First-principles data

Task: estimate the HSE06 result for an arsenic–gallium divacancy (V_As–V_Ga) in zincblende gallium arsenide (charge -1, spin 1/2, about Cs symmetry, nucleus: As with 4 Ga at 2.45 to 2.46 Å, 6.22 Å from the atom with the most spin) (remark: this charge is never the stable one).
Answer: arsenic-75 quadrupolar coupling constant CQ -3.16 MHz, η_EFG 0.51, Voronoi spin population of the atom 0.015 electrons, site-projected net spin of s character (PAW sphere) 0.002 electrons and site-projected net spin of p character (PAW sphere) 0.007 electrons

Task: estimate the r2SCAN on HSE06 geometries result for an As–vacancy defect pair (As_N–V_Ga) in hexagonal gallium nitride (charge -2, spin 1/2, about Cs symmetry, nucleus: As with 3 Ga at 2.36 to 2.37 Å, part of the defect and with the most spin).
Answer: arsenic-75 quadrupolar coupling constant CQ 152 MHz and Voronoi spin population of the atom 0.324 electrons

Q: What does DD-PBE0 on HSE06 geometries give for an As–As defect pair (As_Si–As_Si) in low quartz (silica) (charge +1, spin 1/2, about C1 symmetry, nucleus: As with 4 O at 1.71 to 2.00 Å, part of the defect and with the most spin) (remark: this charge is never the stable one)?
A: The arsenic-75 quadrupolar coupling constant CQ is -109 MHz and the Voronoi spin population of the atom is 0.389 electrons.

Q: What does HSE06 give for an As–vacancy defect pair (As_Si–V_Si) in 4H-silicon carbide (P63mc) (4H polytype, charge -1, spin 1, on the quasi-cubic site of Si and the quasi-cubic site of Si, about C1 symmetry, nucleus: As with 4 C at 1.82 to 1.95 Å, part of the defect, 4.88 Å from the atom with the most spin)?
A: The arsenic-75 quadrupolar coupling constant CQ is -83.8 MHz, the η_EFG is 0.10, the Voronoi spin population of the atom is 0.001 electrons and the d-orbital spin population in the atom's PAW sphere is 0.001 electrons.

Q: What does PBEsol on HSE06 geometries give for an As–C defect pair (As_Si–C_i) in silicon-I (charge 0, spin 1/2, about Cs symmetry, nucleus: As with 1 C at 1.90 Å and 2 Si at 2.34 Å, part of the defect, 1.9 Å from the atom with the most spin) (remark: sensitive to the k-mesh)?
A: The arsenic-75 quadrupolar coupling constant CQ is -74.6 MHz and the Voronoi spin population of the atom is 0.003 electrons.

Q: What does PBEsol on HSE06 geometries give for As incorporated on the N sublattice (As_N) in beta-silicon nitride (P63/m) (charge +1, spin 1/2, on the N site with 3 Si at a mean 1.73 Å, about C3h symmetry, nucleus: As with 3 Si at 2.18 Å, part of the defect and with the most spin) (remark: this charge is never the stable one)?
A: The arsenic-75 quadrupolar coupling constant CQ is 168 MHz and the Voronoi spin population of the atom is 0.545 electrons.

Q: What does PBEsol on HSE06 geometries give for As incorporated on the O sublattice (As_O) in beta-gallium oxide (charge 0, spin 1/2, on the O site with 3 Ga at a mean 1.91 Å, about Cs symmetry, nucleus: As with 3 Ga at 2.26 to 2.34 Å, part of the defect and with the most spin) (remark: this charge is never the stable one)?
A: The arsenic-75 quadrupolar coupling constant CQ is 232 MHz and the Voronoi spin population of the atom is 0.535 electrons.